DFT results

P4mm BaTiO3(001) ferroelectric capacitor with SrO-terminated SrRuO3(001) top and bottom electrodes in short circuit, 21 cation planes thick, ending in TiO2, cubic perovskite SrRuO3 strained to fit the film, abrupt single-domain model, at the interface that the polarization points toward by r2SCAN+rVV10 (remark: not checked against measurements) => area-normalised count of contacts from film titanium to electrode oxygen 6.4 per nm², shortest distance from a film titanium atom to an electrode oxygen atom 1.83 Å, avg. contact length, film Ti to electrode O 1.83 Å, area-normalised count of contacts from film oxygen to electrode strontium 25.4 per nm², shortest distance from a film oxygen atom to an electrode strontium atom 2.81 Å, avg. contact length, film O to electrode Sr 2.81 Å
P4mm PbTiO3(001) ferroelectric capacitor with SrO-terminated SrRuO3(001) top and bottom electrodes in short circuit, 17 cation planes thick, ending in TiO2, at -1% biaxial strain, cubic perovskite SrRuO3 strained to fit the film, abrupt single-domain model, at the interface that the polarization points away from by r2SCAN+rVV10 (remark: not checked against measurements) => area-normalised count of contacts from film titanium to electrode oxygen 6.8 per nm², shortest distance from a film titanium atom to an electrode oxygen atom 2.19 Å, avg. contact length, film Ti to electrode O 2.19 Å, area-normalised count of contacts from film oxygen to electrode strontium 27.1 per nm², shortest distance from a film oxygen atom to an electrode strontium atom 2.60 Å, avg. contact length, film O to electrode Sr 2.60 Å